Computed values

At the r2SCAN level, ZrAl₃ in contact with c-BN(001) shows an interface energy of 3.14 J/m².
At the r2SCAN level, W₃Hf on top of amorphous HfO₂ (remark: a learned potential made the glass) shows a work function of the parted electrode of 3.724 eV and a unrelaxed work of separation of 3.486 J/m².
According to r2SCAN, YCu₅ in contact with Si(110) has an interface energy of 0.48 J/m².
According to r²SCAN+rVV10, NiAl(110) [Pm-3m] with a Ti₃Se₄(10-10) [P6₃/m] overlayer has a work of separation of 1.43 J/m², a shortest distance across of 2.40 Å and a contact potential of -1.27 eV.